## double perovskite LiLa2NbO6
DFT-HSE06 results
calculated smallest direct gap: 5.17 eV

## (100) LiO surface in Fm-3m
DFT-PBE results
surface energy γ: 0.40 J m⁻²

## Na2SnTeO6 in P6322
r2SCAN+rVV10 results
total magnetic moment per atom: 0.00 μB/atom

## La3ThCN3 in Pm-3m
DFT-r2SCAN results
cell volume per atom: 18.6 Å3/atom

## orthorhombic BaSiO3
r2SCAN+U ΔSCF results
Stokes shift of divalent europium: 1.12 eV
energy distance of the 5d state of divalent europium below the bottom of the conduction band: 0.75 eV

## TiW2Os3N2 in P-3m1
DFT-r2SCAN results
cell volume per atom: 12.2 Å3/atom

## H|Ge1Si1|Cl at −2.5% strain with 20×10¹² holes per cm²
Quantum ESPRESSO (PBE, charged gate) results
Stark-induced change in the band gap: 41 meV
capacitive effective thickness: 1.67 nm

## HgTh(AsO4)2 in I-4m2
DFT-HSE06 results
calculated Eg: 3.82 eV

## Ag2CrO4 in Fddd
r2SCAN+rVV10 results
density ρ: 5.87 g/cm³
energy relative to competing phases: 16 meV per atom
atomization energy per atom: 4.25 eV atom⁻¹
lab value: Ag2CrO4 (Pnma): density 5.6 g/cm³

## K3Na2AlO4 in P1
r2SCAN+U ΔSCF, scaled to measurement results
estimated E_abs (Eu²⁺, lowest 4f→5d): 1.54 eV

## BaRh2 in Fd-3m
DFT-PBE results
formation energy from the elements: -0.11 eV atom⁻¹

## TlBiO2 in C2/c
HSE06 with spin-orbit coupling results
calculated Eg: 1.70 eV

## Si:Al ([Al] = 4×10¹³ cm⁻³, strain ε = +0.33%)
VASP (PBEsol) results
binding energy: 41.0 meV
rms radius r_rms: 2.64 nm
impurity freeze-out temperature: 54.2 K

## TbZrNi2Sb2 in P-4m2
DFT-r2SCAN results
cell volume per atom: 20.0 Å3/atom

## (01-11) BaGa2H2 surface in P-3m1
r2SCAN+rVV10 results
surface energy γ: 0.95 J m⁻²

## ZnAl2Sb2I2 in P-4m2
r2SCAN+D4 results
total magnetic moment per atom: 0.00 μB/atom

## NbC on nitride planes Al·Al·Al·Al·Al·Al·Al·Al·Al on GaN at −0.5% strain, In in channel plane 4
Our DFT code (PBE) results
remark: planes in order from the GaN
sheet density: 12.4 10¹²/cm²
smallest buckling amplitude among the nitride planes: 0.59 Å
depth of the two-dimensional electron gas: 8.07 Å
sub-band separation: 1.03 eV

## Ge(111) terminated with 2/3 Cl and 1/3 H under +1% strain
DFT-PBEsol results
remark: counted from the hydrogen-terminated face
surface stress change: -0.291 N/m

## diamond (C) containing 10^16.3 B atoms/cm³, synthesized in 10^−3 bar of hydrogen at 1100 °C and subsequently heat-treated at 1100 °C
VASP (PBEsol with hybrid band edges) results
remark: hydrogen from H2 or its compound with the anion, whichever gives it the lower chemical potential; an upper limit
log₁₀ of the concentration of compensating charges in cm⁻³: 12

## Si:B ([B] = 10^20.1 cm⁻³) grown at 1000 °C
VASP (PBEsol with hybrid band edges) results
common logarithm of the number of holes per cubic centimeter: 20.10
acceptor level measured from the valence-band edge: 0.0274 eV
supersaturation Δμ: 0.266 eV

## antiperovskite Lu3InN
r2SCAN+rVV10 results
total magnetic moment per atom: 0.00 μB/atom

## LiDySe2 in R-3m
DFT-r2SCAN results
remark: 4f moments left out
total magnetic moment per atom: 0.00 μB/atom

## Ir3Ga2Sn2 in I4/mmm
DFT-r2SCAN results
formation energy from the elements: -0.23 eV atom⁻¹

## PdPtCu in P-3m1
DFT-r2SCAN results
shear modulus G: 72 GPa
E: 194 GPa